DFT results

bare Ni(111), ordered monolayer of the carboxylic acid C9H18O2 (R-COOH → RCOO* + ½ H2, R = octyl)
functional: r²SCAN+rVV10 on rev-vdW-DF2 geometries
remark: not checked against measurements; a small difference, which magnifies errors
differential reaction energy per molecule from 3.85 to 4.81 molecules/nm² (negative = favorable): -1.7 eV
differential reaction energy per molecule from 4.81 to 5.50 molecules/nm² (negative = favorable): -1.7 eV

uncoated rutile-phase TiO$_2$(110), ordered monolayer of the sulfonic acid C6H6O3S (R-SO3H → RSO3* + H*, R = phenyl, H* on a surface anion)
functional: optB88-vdW on rev-vdW-DF2 geometries
remark: not checked against measurements; sensitive to the slab's thickness; a small difference, which magnifies errors
differential reaction energy per molecule from 2.61 to 3.49 molecules/nm² (negative = favorable): -1.6 eV

bare tetragonal SrTiO3(001), TiO2-ended, ordered monolayer of the alcohol C8H18O (R-OH → RO* + H*, R = octyl, H* on a surface anion)
functional: optB88-vdW on rev-vdW-DF2 geometries
remark: not checked against measurements; a small difference, which magnifies errors
differential reaction energy per molecule from 3.30 to 4.95 molecules/nm² (negative = favorable): -1.9 eV

(001) face of bare monoclinic HfO$_2$, ordered monolayer of the sulfonic acid C6H6O3S (R-SO3H → RSO3* + H*, R = phenyl, H* on a surface anion)
functional: rev-vdW-DF2
remark: not checked against measurements; the surface may rebuild to a lower form; a small difference, which magnifies errors; at one density or more, includes a rearrangement of the surface
differential reaction energy per molecule from 2.53 to 3.79 molecules/nm² (negative = favorable): -2.5 eV